First-principles data

| Crystal | System | Method | Remark | Result |
|---|---|---|---|---|
| amorphous oxide with a metal composition of In:Ga:Zn = 4:1:1 | In atom (neighbours O at 2.06, 2.10, 2.14, 2.19 and 2.45 Å; nearest metal In at 3.09 Å; 2.26 Å from the defect) at an O vacancy (charge +2; the missing O was bonded to 3 In; nearest metals In at 2.3 Å, In at 2.5 Å, In at 2.8 Å, In at 3.0 Å and In at 3.1 Å) | r2SCAN ΔSCF | not checked against measurements; a learned potential made the glass; without the cell's charged background, about 0.2 eV higher per unit of positive charge | In 3d core-level binding energy shift relative to the In average in the defect-free film 0.70 eV |
| amorphous oxide with a metal composition of In:Ga:Zn = 3:2:1 | In atom (neighbours O at 2.04, 2.06, 2.20, 2.24 and 2.33 Å; nearest metal In at 2.95 Å), no defects, quench #8 | LAK ΔSCF on r2SCAN geometries | not checked against measurements; a learned potential made the glass | In 3d core-level binding energy shift relative to the In average in the defect-free film -0.07 eV |
| amorphous InZnO_x (In/Zn = 1/2) | In atom (neighbours O at 2.11, 2.11, 2.14 and 2.19 Å; H at 1.88 Å; nearest metal Zn at 2.88 Å; 1.88 Å from the defect) at interstitial H (charge -1; as H on metal; nearest metals In at 1.9 Å, Zn at 2.0 Å, In at 2.2 Å, In at 3.2 Å and In at 3.2 Å) | LAK ΔSCF on r2SCAN geometries | not checked against measurements; a learned potential made the glass; usually not the lowest form at this charge; without the cell's charged background, about 0.2 eV higher per unit of positive charge | In 3d core-level binding energy shift relative to the In average in the defect-free film -0.21 eV |
| amorphous InZnO_x (In/Zn = 5/1) | In atom (with a share of the trapped electrons; neighbours O at 2.05, 2.19 and 2.34 Å; nearest metal In at 2.97 Å; 2.4 Å from the defect) at interstitial H (charge -1; as a hydroxyl; nearest metals Zn at 2.2 Å, In at 2.4 Å, In at 2.5 Å, In at 2.7 Å and In at 3.1 Å) | LAK ΔSCF on r2SCAN geometries | not checked against measurements; a learned potential made the glass; the structure isn't a minimum in HSE06; it may ionize in a larger cell; metals trap two of the electrons, and in HSE06 such forms are almost never as stable as charge +1; includes a lasting rearrangement of the glass; without the cell's charged background, about 0.2 eV higher per unit of positive charge | In 3d core-level binding energy shift relative to the In average in the defect-free film -0.28 eV |
| amorphous In-Ga oxide (In:Ga = 1:5) | In atom (with a share of the trapped electrons; neighbours O at 2.12, 2.17, 2.29 and 2.48 Å; nearest metal Ga at 2.58 Å; 2.09 Å from the defect) at an O vacancy holding one H (charge -1; as H on metal; the missing O was bonded to 1 In and 2 Ga; nearest metals Ga at 1.8 Å, In at 2.1 Å, Ga at 2.1 Å, Ga at 3.4 Å and Ga at 3.6 Å) | LAK ΔSCF on r2SCAN geometries | not checked against measurements; a learned potential made the glass; metals trap two of the electrons, and in HSE06 such forms are almost never as stable as charge +1; without the cell's charged background, about 0.2 eV higher per unit of positive charge | In 3d core-level binding energy shift relative to the In average in the defect-free film -0.97 eV |
| amorphous Al2O3 film on amorphous In3GaZn2O8 | In atom (bonded to 6 O at 1.99 to 2.46 Å; 3.6 Å from the defect's centre; 6.6 Å into the amorphous In3GaZn2O8 from the other interface) at an O vacancy (charge +2; 6.8 Å into the amorphous In3GaZn2O8 from the interface) in a stack | PBEsol ΔSCF on HSE06 geometries | atoms' shifts narrowly missed their lab check; one small model of the interface; includes a wider rearrangement of the stack; an unsure alignment | indium 3d binding energy minus its average over the interior of the amorphous In3GaZn2O8 lacking the defect 0.23 eV; In 3d initial-state shift with respect to the average binding energy in the interior of the amorphous In3GaZn2O8 without the defect 0.24 eV; core-hole relaxation contribution to the In 3d chemical shift vs. the defect-free a-In3GaZn2O8 interior average -0.01 eV |
| amorphous oxide with a metal composition of In:Ga:Zn = 2:1:3 | metal with a share of the trapped electrons at interstitial H (charge -1; with two electrons trapped on metals) | HSE06 ΔSCF on r2SCAN geometries | not checked against measurements; a learned potential made the glass; without the cell's charged background, about 0.2 eV higher per unit of positive charge; some sites may ionize in a larger cell; some sites aren't minima in HSE06; most sites include a lasting rearrangement of the glass; most sites are probably less stable than at charge +1 | average In 3d binding energy shift for 29 sites occupied by In, with respect to the In average in the defect-free film -0.50 eV; lowest shift in In 3d core-electron binding energy (ΔCEBE) among 29 indium sites, measured from the indium mean in the defect-free film -1.22 eV; In 3d binding energy minus its mean over In atoms in the defect-free film, highest of 29 sites where the atom in question is In 0.18 eV; In 3d ⟨ΔEb⟩ over the 6 sites with bonds to 3 O (zero at the mean In binding energy of the film without defects) -0.40 eV; In 3d ⟨ΔEb⟩ over the 15 sites with bonds to 4 O (zero at the mean In binding energy of the film without defects) -0.37 eV; In 3d ⟨ΔEb⟩ over the 7 sites with bonds to 5 O (zero at the mean In binding energy of the film without defects) -0.84 eV |
| amorphous oxide with a metal composition of In:Ga:Zn = 3:1:2 | In atom (neighbours O at 2.02, 2.10, 2.18 and 2.49 Å; H at 1.70 Å; nearest metal In at 3.19 Å; 1.7 Å from the defect) at an O vacancy with one H 2.3 Å away (charge -1; as H on metal; the missing O was bonded to 3 In and 1 Ga; the metals nearest to the vacant site are Ga at 1.8 Å, In at 2.1 Å, In at 2.3 Å, In at 2.7 Å and Zn at 3.0 Å) | LAK ΔSCF on r2SCAN geometries | not checked against measurements; a learned potential made the glass; the structure isn't a minimum in HSE06; it may ionize in a larger cell; metals trap two of the electrons, and in HSE06 such forms are almost never as stable as charge +1; without the cell's charged background, about 0.2 eV higher per unit of positive charge | In 3d core-level binding energy shift relative to the In average in the defect-free film -0.09 eV |